{"compound": "amorphous InGaZnO4 of low density (5.24 g/cm³)", "system": "Zn atom (with a share of the trapped electrons; neighbours O at 2.02, 2.03 and 2.07 Å; nearest metal Ga at 2.63 Å; 1.59 Å from the defect) at an O vacancy holding one H (charge -1; as H on metal; the missing O was bonded to 1 Ga and 2 Zn; nearest metals Zn at 1.3 Å, Zn at 1.6 Å, Ga at 1.7 Å, In at 3.1 Å and Zn at 3.5 Å)", "method": "HSE06 ΔSCF on r2SCAN geometries", "remark": "not checked against measurements; a learned potential made the glass; metals trap two of the electrons, and in HSE06 such forms are almost never as stable as charge +1; without the cell's charged background, about 0.2 eV higher per unit of positive charge", "Zn 2p binding energy relative to the average for zinc in the defect-free film [eV]": -0.13}
{"compound": "amorphous In-Zn-O with In:Zn = 1:3", "system": "Zn atom (neighbours O at 1.97, 1.97 and 2.07 Å; H at 1.61 Å; nearest metal Zn at 2.63 Å; 1.61 Å from the defect) at interstitial H (charge -1; as H on metal; nearest metals Zn at 1.6 Å, Zn at 1.7 Å, In at 2.7 Å, Zn at 2.7 Å and In at 2.8 Å)", "method": "LAK ΔSCF on r2SCAN geometries", "remark": "not checked against measurements; a learned potential made the glass; usually not the lowest form at this charge; without the cell's charged background, about 0.2 eV higher per unit of positive charge", "Zn 2p binding energy relative to the average for zinc in the defect-free film [eV]": 0.31}
{"compound": "amorphous In-Ga-Zn oxide (In:Ga:Zn = 1:1:4)", "system": "Zn atom (with a share of the trapped electrons; neighbours O at 1.96, 2.05 and 2.18 Å; nearest metal Zn at 2.57 Å; 1.5 Å from the defect) at an O vacancy (charge 0; the missing O was bonded to 1 In and 3 Zn; nearest metals Zn at 1.5 Å, Zn at 1.7 Å, In at 1.9 Å, Zn at 2.5 Å and Zn at 3.6 Å)", "method": "LAK ΔSCF on r2SCAN geometries", "remark": "not checked against measurements; a learned potential made the glass", "Zn 2p binding energy relative to the average for zinc in the defect-free film [eV]": 0.09}